DFT results

With HSE12s, we obtain for MgCN2 in R-3m (+1% biaxial strain in the (11-20) plane) a calculated band gap of 5.1 eV.
Calculations on the strontium palladium chloride SrPdCl6 in R-3 with DFT-HSE06 yield a calculated band gap of 2.5 eV.
Calculations on MgHgGe2As4 in I-4 with vdW-DF2 (remark: without LO-TO splitting) yield a top optical phonon of 268 cm⁻¹.
With DFT-PBEsol, we obtain for BeAl2Se4 in I-4 a bulk modulus of 49 GPa.
Calculations on IrB in P4/nmm with optB88-vdW yield a volume of 11 Å³ per atom.
With HSE12s, we obtain for the gold tin antimonide Au2SnSb in R-3m an elastic constant C13 of 78.20 GPa, an elastic constant C33 of 91.20 GPa, an elastic constant C44 of 36.73 GPa, a Poisson's ratio (Hill average) of 0.406, a longitudinal speed of sound in a polycrystal of 3.032 km/s and a transverse speed of sound in a polycrystal of 1.209 km/s.
Calculations on CaAl2Bi2 in R-3m with DFT-r2SCAN yield a density of 5.594 g/cm³, a mean distance to the nearest neighbour of 2.796 Å, a lattice constant a of 4.423 Å, a lattice constant c of 26.91 Å and a mean distance from the Bi site to its 3 nearest neighbours of 2.795 Å.
Calculations on Rh3Al5 intermetallic in Cmm2 (cell parameters taken from Ag3Al5) with DFT-r2SCAN yield a mean distance to the nearest neighbour of 2.624 Å and a mean distance from the Rh site to its 12 nearest neighbours of 2.871 Å.
Calculations on Ti3Pt3Ge2Si in I-4m2 with DFT-PBEsol yield a hole mass (harmonic mean over directions) of 0.681 m_e, a shear modulus (Hill average) of 67.28 GPa, a Young's modulus (Hill average) of 178.5 GPa, an elastic constant C11 of 275.0 GPa and an elastic constant C12 of 97.36 GPa.
With DFT-PBEsol, we obtain for NbRh2Cu intermetallic in P4/mmm an energy of formation of -0.4 eV per atom.
Calculations on CaAl3Zn in I4mm with DFT-r2SCAN yield an energy of formation of -0.3 eV per atom.
Calculations on Ga2SeTe2 in Imm2 with DFT-r2SCAN (remark: doubtful) yield a hole mass (harmonic mean over directions) of 0.426 m_e.
Calculations on the cesium potassium chloride CsK2Cl3 in P-3m1 (cell parameters taken from CsK2Br3) with DFT-HSE06 yield a calculated smallest direct gap of 5.817 eV.
With PET-MAD-S 1.6 (machine-learned potential), we obtain for Rb2InBiBr6 in R3 a volume of 40 Å³ per atom.
Calculations on In2GeTe4 in C2/m with DFT (LDA) yield an energy of formation of -0.2 eV per atom.
Calculations on CdSe in Fm-3m (+2.4% biaxial strain in the (110) plane) with DFT-r2SCAN yield a lowest optical phonon at the zone centre (negative if imaginary) of 47.08 cm⁻¹.